Calculated properties

Cs2AgGaCl6 in P-3m1, +1.6% uniaxial strain along [0001] by HSE06@PBE → calculated band-gap energy 3.91 eV
ReO3-type WO3, +2.4% uniaxial strain along [111] by r2SCAN (remark: without LO-TO splitting) → maximum zone-center phonon frequency (no LO-TO splitting) 607 cm-1
beta-Co by PBEsol → K_0 243 GPa [measured: bulk modulus 187 GPa (fcc)]
ordered Sb2Se0.75S0.25 in P3m1 by MACE-MPA-0 (machine-learned potential) (remark: doubtful: it includes the strain energy of another functional's geometry) → ΔH_f -0.10 eV per atom
InAlO3 in P63/mmc, +1% biaxial strain in the (10-10) plane by LDA → electron effective mass m* 0.28 m₀
Hg6SeS2Te3 in P31m by PBEsol → average volume per atom 30.4 A^3/atom
ordered Ga0.75Al0.25As0.5Sb0.5 in R3m, +1.5% biaxial strain in the (0001) plane by PBE → elastic strain energy 4.029 meV/atom, half-trace of the in-plane stress tensor (compression negative) 1.629 GPa
InGa2B2As5 in I-4m2 by LAK → ΔH_f -0.06 eV per atom